crystal	space group	case	theory	electron affinity χ [eV]
K2 Se3 Sn1(110) surface	P1̄	outermost layer K, subsurface Se, from the bulk band edges	HSE06 hybrid DFT	2.65